At the DFT-r2SCAN level, an O atom (bonded to 3 In; 3.58 Å from the defect) at an O vacancy with one H 2.9 Å away (charge -1; as H on metal; the missing O was bonded to 2 In, 1 Ga and 1 Zn; the metals nearest to the vacant site are Ga at 1.6 Å, In at 1.9 Å, Zn at 2.3 Å, In at 2.3 Å and Zn at 3.0 Å) in amorphous 2:1:1 indium-gallium-zinc oxide (remark: not checked against measurements; a learned potential made the glass; it may ionize in a larger cell; metals trap two of the electrons, and in HSE06 such forms are almost never as stable as charge +1; without the cell's charged background, about 0.2 eV higher per unit of positive charge; with the core hole its sign may differ) shows an initial-state O 1s core-level binding energy shift relative to the O average in the defect-free film of -0.61 eV and an O 1s binding energy shift in the initial-state approximation, relative to the same atom without the defect of -0.17 eV.
At the DFT-r2SCAN level, an O atom (bonded to 2 In and 1 Zn; 2.57 Å from the defect) at interstitial H (charge -1; as H on metal; nearest metals Ga at 1.7 Å, Zn at 1.8 Å, Ga at 2.7 Å, Ga at 3.1 Å and In at 3.2 Å) in amorphous 2:3:1 indium-gallium-zinc oxide (remark: not checked against measurements; a learned potential made the glass; usually not the lowest form at this charge; without the cell's charged background, about 0.2 eV higher per unit of positive charge; with the core hole its sign may differ) shows an initial-state O 1s core-level binding energy shift relative to the O average in the defect-free film of -0.43 eV and an O 1s binding energy shift in the initial-state approximation, relative to the same atom without the defect of -0.14 eV.
At the DFT-r2SCAN level, an O atom (bonded to 2 In and 2 Ga; 3.02 Å from the defect) at an O vacancy holding one H (charge -1; as H on metal; the missing O was bonded to 2 In and 1 Ga; nearest metals In at 2.0 Å, Ga at 2.2 Å, In at 2.3 Å, In at 3.4 Å and Ga at 3.6 Å) in amorphous In-Ga-Zn oxide (In:Ga:Zn = 3:1:1) (remark: not checked against measurements; a learned potential made the glass; metals trap two of the electrons, and in HSE06 such forms are almost never as stable as charge +1; without the cell's charged background, about 0.2 eV higher per unit of positive charge; with the core hole its sign may differ) shows an initial-state O 1s core-level binding energy shift relative to the O average in the defect-free film of 0.43 eV and an O 1s binding energy shift in the initial-state approximation, relative to the same atom without the defect of -0.17 eV.
According to DFT-r2SCAN, an O atom (bonded to 1 In and 2 Ga; 2.81 Å from the defect) at interstitial H (charge +1; as a hydroxyl; nearest metals Ga at 2.4 Å, In at 2.5 Å, In at 2.5 Å, Zn at 2.7 Å and Ga at 2.9 Å) in amorphous 1:3:2 indium-gallium-zinc oxide (remark: not checked against measurements; a learned potential made the glass; without the cell's charged background, about 0.2 eV higher per unit of positive charge; with the core hole its sign may differ) has an initial-state O 1s core-level binding energy shift relative to the O average in the defect-free film of 0.09 eV and an O 1s binding energy shift in the initial-state approximation, relative to the same atom without the defect of -0.02 eV.
At the DFT-r2SCAN level, an O atom (bonded to 3 Ga; 2.66 Å from the defect) at an O vacancy (charge 0; the missing O was bonded to 4 Ga; nearest metals Ga at 1.2 Å, Ga at 1.7 Å, Ga at 2.2 Å, Ga at 2.5 Å and Ga at 3.5 Å) in amorphous-phase Ga₂O₃ (remark: not checked against measurements; a learned potential made the glass; with the core hole its sign may differ) shows an initial-state O 1s core-level binding energy shift relative to the O average in the defect-free film of -0.19 eV and an O 1s binding energy shift in the initial-state approximation, relative to the same atom without the defect of 0.09 eV.
According to DFT-r2SCAN, an O atom (bonded to 3 Ga; 3.15 Å from the defect) at interstitial H (charge -1; as H on metal; nearest metals Ga at 1.5 Å, Zn at 2.2 Å, Ga at 2.7 Å, Ga at 3.2 Å and Zn at 3.7 Å) in amorphous Ga-Zn-O with Ga:Zn = 2:1 (remark: not checked against measurements; a learned potential made the glass; usually not the lowest form at this charge; without the cell's charged background, about 0.2 eV higher per unit of positive charge; with the core hole its sign may differ) has an initial-state O 1s core-level binding energy shift relative to the O average in the defect-free film of 0.75 eV and an O 1s binding energy shift in the initial-state approximation, relative to the same atom without the defect of -0.07 eV.
At the DFT-r2SCAN level, an O atom (bonded to 3 In and 2 Zn; 3.95 Å from the defect) at interstitial H (charge +1; as a hydroxyl; nearest metals In at 2.6 Å, Zn at 2.6 Å, In at 2.6 Å, In at 2.7 Å and In at 3.2 Å) in amorphous In-Zn-O with In:Zn = 1:1 (remark: not checked against measurements; a learned potential made the glass; without the cell's charged background, about 0.2 eV higher per unit of positive charge; with the core hole its sign may differ) shows an initial-state O 1s core-level binding energy shift relative to the O average in the defect-free film of -0.10 eV and an O 1s binding energy shift in the initial-state approximation, relative to the same atom without the defect of 0.04 eV.
At the DFT-r2SCAN level, an O atom (bonded to 2 In, 1 Ga and 1 Zn; 3.05 Å from the defect) at an O vacancy (charge +2; the missing O was bonded to 4 In; nearest metals In at 2.0 Å, In at 2.6 Å, In at 2.6 Å, In at 2.7 Å and In at 3.6 Å) in amorphous 4:1:1 indium-gallium-zinc oxide (remark: not checked against measurements; a learned potential made the glass; includes a lasting rearrangement of the glass; without the cell's charged background, about 0.2 eV higher per unit of positive charge; with the core hole its sign may differ) shows an initial-state O 1s core-level binding energy shift relative to the O average in the defect-free film of 0.13 eV and an O 1s binding energy shift in the initial-state approximation, relative to the same atom without the defect of 0.17 eV.
At the DFT-r2SCAN level, an O atom (bonded to 1 In and 2 Ga; 2.70 Å from the defect) at an O vacancy holding two H (charge 0; as two H on metals; the missing O was bonded to 2 Ga and 1 Zn; nearest metals Zn at 1.7 Å, Ga at 1.9 Å, Ga at 2.1 Å, Ga at 3.1 Å and Zn at 3.3 Å) in amorphous 1:2:1 indium-gallium-zinc oxide (remark: not checked against measurements; a learned potential made the glass; with the core hole its sign may differ) shows an initial-state O 1s core-level binding energy shift relative to the O average in the defect-free film of 0.07 eV and an O 1s binding energy shift in the initial-state approximation, relative to the same atom without the defect of -0.09 eV.
According to DFT-r2SCAN, an O atom (bonded to 3 In and 1 Zn; 2.69 Å from the defect) at an O vacancy holding two H (charge +2; as one H on metal and a hydroxyl; the missing O was bonded to 4 In; nearest metals In at 2.2 Å, In at 2.2 Å, In at 2.5 Å, Zn at 3.0 Å and In at 3.1 Å) in amorphous 2:1:3 indium-gallium-zinc oxide (remark: not checked against measurements; a learned potential made the glass; includes a lasting rearrangement of the glass; without the cell's charged background, about 0.2 eV higher per unit of positive charge; with the core hole its sign may differ) has an initial-state O 1s core-level binding energy shift relative to the O average in the defect-free film of 0.63 eV and an O 1s binding energy shift in the initial-state approximation, relative to the same atom without the defect of 0.44 eV.
According to DFT-r2SCAN, an O atom (bonded to 2 In, 1 Ga and 1 Zn; 3.38 Å from the defect) at an O vacancy (charge +2; the missing O was bonded to 1 In, 1 Ga and 1 Zn; nearest metals Ga at 2.4 Å, In at 2.5 Å, Zn at 2.6 Å, Ga at 2.8 Å and Zn at 3.3 Å) in amorphous InGaZnO₄ with a low mass density of 5.24 g cm⁻³ (remark: not checked against measurements; a learned potential made the glass; without the cell's charged background, about 0.2 eV higher per unit of positive charge; with the core hole its sign may differ) has an initial-state O 1s core-level binding energy shift relative to the O average in the defect-free film of 0.16 eV and an O 1s binding energy shift in the initial-state approximation, relative to the same atom without the defect of 0.20 eV.
According to DFT-r2SCAN, an O atom (bonded to 3 In; 3.27 Å from the defect) at an O vacancy holding two H (charge +2; as one H on metal and a hydroxyl; the missing O was bonded to 3 In; nearest metals In at 1.9 Å, In at 2.2 Å, In at 2.7 Å, In at 3.1 Å and In at 3.3 Å) in amorphous In-Zn oxide (In:Zn = 5:1) (remark: not checked against measurements; a learned potential made the glass; without the cell's charged background, about 0.2 eV higher per unit of positive charge; with the core hole its sign may differ) has an initial-state O 1s core-level binding energy shift relative to the O average in the defect-free film of -0.09 eV and an O 1s binding energy shift in the initial-state approximation, relative to the same atom without the defect of 0.04 eV.
At the DFT-r2SCAN level, an O atom (bonded to 3 In and 1 Ga; 2.68 Å from the defect) at an O vacancy (charge 0; the missing O was bonded to 2 In and 2 Ga; nearest metals In at 1.9 Å, Ga at 2.1 Å, Ga at 2.2 Å, In at 2.4 Å and Zn at 2.9 Å) in amorphous In-Ga-Zn oxide (In:Ga:Zn = 2:1:2) (remark: not checked against measurements; a learned potential made the glass; it may ionize in a larger cell; with the core hole its sign may differ) shows an initial-state O 1s core-level binding energy shift relative to the O average in the defect-free film of 0.97 eV and an O 1s binding energy shift in the initial-state approximation, relative to the same atom without the defect of 0.23 eV.
According to DFT-r2SCAN, an O atom (bonded to 1 In, 1 Ga and 1 Zn; 3.71 Å from the defect) at an O vacancy holding one H (charge -1; as H on metal; the missing O was bonded to 1 In, 1 Ga and 1 Zn; nearest metals Ga at 1.7 Å, In at 2.0 Å, Zn at 2.2 Å, Ga at 3.2 Å and Ga at 3.7 Å) in amorphous 1:4:1 indium-gallium-zinc oxide (remark: not checked against measurements; a learned potential made the glass; metals trap two of the electrons, and in HSE06 such forms are almost never as stable as charge +1; without the cell's charged background, about 0.2 eV higher per unit of positive charge; with the core hole its sign may differ) has an initial-state O 1s core-level binding energy shift relative to the O average in the defect-free film of -0.49 eV and an O 1s binding energy shift in the initial-state approximation, relative to the same atom without the defect of -0.34 eV.
At the DFT-r2SCAN level, an O atom (bonded to 1 In, 1 Ga and 2 Zn; 3.46 Å from the defect) at an O vacancy with one H 4.0 Å away (charge -1; as H on metal; the missing O was bonded to 2 Ga and 2 Zn; the metals nearest to the vacant site are Ga at 1.3 Å, Zn at 1.8 Å, Zn at 2.0 Å, Zn at 3.1 Å and Ga at 3.6 Å) in amorphous 1:3:6 indium-gallium-zinc oxide (remark: not checked against measurements; a learned potential made the glass; metals trap two of the electrons, and in HSE06 such forms are almost never as stable as charge +1; includes a lasting rearrangement of the glass; without the cell's charged background, about 0.2 eV higher per unit of positive charge; with the core hole its sign may differ) shows an initial-state O 1s core-level binding energy shift relative to the O average in the defect-free film of 0.24 eV and an O 1s binding energy shift in the initial-state approximation, relative to the same atom without the defect of -0.08 eV.
At the DFT-r2SCAN level, an O atom (bonded to 3 Ga; 2.19 Å from the defect) at an O vacancy (charge +2; the missing O was bonded to 3 Ga; nearest metals Ga at 2.0 Å, Ga at 2.0 Å, Ga at 2.3 Å, Ga at 2.8 Å and Ga at 3.0 Å) in amorphous In-Ga-O with In:Ga = 1:5 (remark: not checked against measurements; a learned potential made the glass; without the cell's charged background, about 0.2 eV higher per unit of positive charge; with the core hole its sign may differ) shows an initial-state O 1s core-level binding energy shift relative to the O average in the defect-free film of 0.24 eV and an O 1s binding energy shift in the initial-state approximation, relative to the same atom without the defect of 0.55 eV.
According to DFT-r2SCAN, an O atom (bonded to 2 In and 2 Ga; to 1 In and 2 Ga without the defect; 2.36 Å from the defect) at an O vacancy holding one H (charge -1; as H on metal; the missing O was bonded to 3 In and 1 Ga; nearest metals In at 1.9 Å, Ga at 2.1 Å, In at 2.1 Å, In at 2.6 Å and In at 3.3 Å) in amorphous In-Ga-O with In:Ga = 2:1 (remark: not checked against measurements; a learned potential made the glass; the structure isn't a minimum in HSE06; it may ionize in a larger cell; metals trap two of the electrons, and in HSE06 such forms are almost never as stable as charge +1; without the cell's charged background, about 0.2 eV higher per unit of positive charge; with the core hole its sign may differ) has an initial-state O 1s core-level binding energy shift relative to the O average in the defect-free film of 0.05 eV and an O 1s binding energy shift in the initial-state approximation, relative to the same atom without the defect of -0.10 eV.
At the DFT-r2SCAN level, an O atom (bonded to 1 In and 3 Zn; 2.09 Å from the defect) at interstitial H (charge -1; as a hydroxyl; nearest metals In at 2.5 Å, Zn at 2.5 Å, Zn at 2.6 Å, Zn at 2.6 Å and Zn at 2.7 Å) in amorphous In-Zn-O with In:Zn = 1:3 (remark: not checked against measurements; a learned potential made the glass; it may ionize in a larger cell; metals trap two of the electrons, and in HSE06 such forms are almost never as stable as charge +1; includes a lasting rearrangement of the glass; without the cell's charged background, about 0.2 eV higher per unit of positive charge; with the core hole its sign may differ) shows an initial-state O 1s core-level binding energy shift relative to the O average in the defect-free film of 0.00 eV and an O 1s binding energy shift in the initial-state approximation, relative to the same atom without the defect of -0.04 eV.
At the DFT-r2SCAN level, an O atom (bonded to 2 Ga and 1 Zn; to 3 Ga without the defect; 1.51 Å from the defect) at an O vacancy (charge +2; the missing O was bonded to 1 Ga and 2 Zn; nearest metals Zn at 1.8 Å, Ga at 1.9 Å, Zn at 2.2 Å, Ga at 3.1 Å and Zn at 3.4 Å) in amorphous Ga-Zn-O with Ga:Zn = 1:2 (remark: not checked against measurements; a learned potential made the glass; includes a lasting rearrangement of the glass; without the cell's charged background, about 0.2 eV higher per unit of positive charge; with the core hole its sign may differ) shows an initial-state O 1s core-level binding energy shift relative to the O average in the defect-free film of 0.55 eV and an O 1s binding energy shift in the initial-state approximation, relative to the same atom without the defect of -0.12 eV.
According to DFT-r2SCAN, an O atom (bonded to 1 In and 3 Zn; 2.91 Å from the defect) at an O vacancy holding two H (charge 0; as two H on metals; the missing O was bonded to 2 In and 2 Zn; nearest metals Zn at 1.9 Å, In at 2.2 Å, In at 2.5 Å, Zn at 2.7 Å and Zn at 3.6 Å) in amorphous In-Zn-O with In:Zn = 1:5 (remark: not checked against measurements; a learned potential made the glass; with the core hole its sign may differ) has an initial-state O 1s core-level binding energy shift relative to the O average in the defect-free film of 0.34 eV and an O 1s binding energy shift in the initial-state approximation, relative to the same atom without the defect of 0.33 eV.
According to DFT-r2SCAN, an O atom (bonded to 1 In and 2 Zn; 2.92 Å from the defect) at interstitial H (charge +1; as a hydroxyl; nearest metals Zn at 2.5 Å, In at 2.6 Å, In at 2.6 Å, Zn at 2.7 Å and In at 2.8 Å) in amorphous In-Zn-O with In:Zn = 2:1 (remark: not checked against measurements; a learned potential made the glass; without the cell's charged background, about 0.2 eV higher per unit of positive charge; with the core hole its sign may differ) has an initial-state O 1s core-level binding energy shift relative to the O average in the defect-free film of -0.30 eV and an O 1s binding energy shift in the initial-state approximation, relative to the same atom without the defect of 0.06 eV.
According to DFT-r2SCAN, an O atom (bonded to 2 In and 1 Ga; 2.59 Å from the defect) at interstitial H (charge -1; as a hydroxyl; nearest metals In at 2.5 Å, Ga at 2.7 Å, In at 2.8 Å, In at 2.8 Å and In at 3.1 Å) in amorphous In-Ga-O with In:Ga = 3:1 (remark: not checked against measurements; a learned potential made the glass; metals trap two of the electrons, and in HSE06 such forms are almost never as stable as charge +1; without the cell's charged background, about 0.2 eV higher per unit of positive charge; with the core hole its sign may differ) has an initial-state O 1s core-level binding energy shift relative to the O average in the defect-free film of -0.28 eV and an O 1s binding energy shift in the initial-state approximation, relative to the same atom without the defect of -0.21 eV.
At the DFT-r2SCAN level, an O atom (bonded to 3 In; 3.01 Å from the defect) at interstitial H (charge -1; as a hydroxyl; nearest metals In at 2.7 Å, In at 2.8 Å, In at 2.8 Å, In at 3.0 Å and In at 3.0 Å) in amorphous In-Ga-Zn oxide (In:Ga:Zn = 10:1:1) (remark: not checked against measurements; a learned potential made the glass; metals trap two of the electrons, and in HSE06 such forms are almost never as stable as charge +1; includes a lasting rearrangement of the glass; without the cell's charged background, about 0.2 eV higher per unit of positive charge; with the core hole its sign may differ) shows an initial-state O 1s core-level binding energy shift relative to the O average in the defect-free film of -0.49 eV and an O 1s binding energy shift in the initial-state approximation, relative to the same atom without the defect of -0.20 eV.
At the DFT-r2SCAN level, an O atom (bonded to 1 In, 1 Ga and 1 Zn; 2.97 Å from the defect) at an O vacancy with one H 2.1 Å away (charge -1; as H on metal; the missing O was bonded to 2 In and 2 Zn; the metals nearest to the vacant site are In at 1.4 Å, Zn at 2.2 Å, Zn at 2.6 Å, Zn at 2.7 Å and In at 2.7 Å) in amorphous 5:1:6 indium-gallium-zinc oxide (remark: not checked against measurements; a learned potential made the glass; the structure isn't a minimum in HSE06; it may ionize in a larger cell; metals trap two of the electrons, and in HSE06 such forms are almost never as stable as charge +1; without the cell's charged background, about 0.2 eV higher per unit of positive charge; with the core hole its sign may differ) shows an initial-state O 1s core-level binding energy shift relative to the O average in the defect-free film of 0.39 eV and an O 1s binding energy shift in the initial-state approximation, relative to the same atom without the defect of -0.05 eV.
At the DFT-r2SCAN level, an O atom (bonded to 1 Ga and 3 Zn; 2.89 Å from the defect) at interstitial H (charge -1; as a hydroxyl; nearest metals Zn at 2.5 Å, Zn at 2.7 Å, Zn at 2.8 Å, Zn at 2.8 Å and Ga at 3.0 Å) in amorphous 1:1:4 indium-gallium-zinc oxide (remark: not checked against measurements; a learned potential made the glass; metals trap two of the electrons, and in HSE06 such forms are almost never as stable as charge +1; without the cell's charged background, about 0.2 eV higher per unit of positive charge; with the core hole its sign may differ) shows an initial-state O 1s core-level binding energy shift relative to the O average in the defect-free film of 0.13 eV and an O 1s binding energy shift in the initial-state approximation, relative to the same atom without the defect of -0.01 eV.
At the DFT-r2SCAN level, an O atom (bonded to 1 In, 1 Ga and 1 Zn; 3.43 Å from the defect) at interstitial H (charge -1; as H on metal; nearest metals Ga at 1.5 Å, In at 2.3 Å, Ga at 3.4 Å, Ga at 3.7 Å and Zn at 3.8 Å) in amorphous 3:2:1 indium-gallium-zinc oxide (remark: not checked against measurements; a learned potential made the glass; usually not the lowest form at this charge; includes a lasting rearrangement of the glass; without the cell's charged background, about 0.2 eV higher per unit of positive charge; with the core hole its sign may differ) shows an initial-state O 1s core-level binding energy shift relative to the O average in the defect-free film of -0.06 eV and an O 1s binding energy shift in the initial-state approximation, relative to the same atom without the defect of 0.14 eV.
At the DFT-r2SCAN level, an O atom (bonded to 2 Ga and 1 Zn; 3.31 Å from the defect) at an O vacancy (charge +2; the missing O was bonded to 2 Ga and 1 Zn; nearest metals Ga at 2.0 Å, Ga at 2.1 Å, Zn at 2.5 Å, Ga at 3.3 Å and Ga at 3.4 Å) in amorphous Ga-Zn-O with Ga:Zn = 1:1 (remark: not checked against measurements; a learned potential made the glass; without the cell's charged background, about 0.2 eV higher per unit of positive charge; with the core hole its sign may differ) shows an initial-state O 1s core-level binding energy shift relative to the O average in the defect-free film of 0.24 eV and an O 1s binding energy shift in the initial-state approximation, relative to the same atom without the defect of 0.12 eV.
According to DFT-r2SCAN, an O atom (bonded to 3 Ga; 3.76 Å from the defect) at interstitial H (charge -1; as a hydroxyl; nearest metals In at 2.5 Å, In at 2.5 Å, Ga at 2.5 Å, Ga at 2.6 Å and In at 2.6 Å) in amorphous In-Ga-O with In:Ga = 1:2 (remark: not checked against measurements; a learned potential made the glass; metals trap two of the electrons, and in HSE06 such forms are almost never as stable as charge +1; without the cell's charged background, about 0.2 eV higher per unit of positive charge; with the core hole its sign may differ) has an initial-state O 1s core-level binding energy shift relative to the O average in the defect-free film of -0.26 eV and an O 1s binding energy shift in the initial-state approximation, relative to the same atom without the defect of -0.07 eV.
At the DFT-r2SCAN level, an O atom (bonded to 4 Zn; 3.90 Å from the defect) at interstitial H (charge -1; as H on metal; nearest metals Zn at 1.6 Å, Zn at 1.7 Å, Zn at 3.1 Å, Zn at 3.5 Å and Ga at 3.5 Å) in amorphous Ga-Zn oxide (Ga:Zn = 1:5) (remark: not checked against measurements; a learned potential made the glass; usually not the lowest form at this charge; includes a lasting rearrangement of the glass; without the cell's charged background, about 0.2 eV higher per unit of positive charge; with the core hole its sign may differ) shows an initial-state O 1s core-level binding energy shift relative to the O average in the defect-free film of 0.27 eV and an O 1s binding energy shift in the initial-state approximation, relative to the same atom without the defect of 0.01 eV.
At the DFT-r2SCAN level, an O atom (bonded to 1 In and 3 Zn; 2.58 Å from the defect) at interstitial H (charge -1; as H on metal; nearest metals Zn at 1.7 Å, Zn at 2.0 Å, In at 2.0 Å, In at 2.8 Å and Zn at 3.3 Å) in amorphous In-Zn oxide (In:Zn = 1:2) (remark: not checked against measurements; a learned potential made the glass; it may ionize in a larger cell; usually not the lowest form at this charge; without the cell's charged background, about 0.2 eV higher per unit of positive charge; with the core hole its sign may differ) shows an initial-state O 1s core-level binding energy shift relative to the O average in the defect-free film of 0.06 eV and an O 1s binding energy shift in the initial-state approximation, relative to the same atom without the defect of -0.41 eV.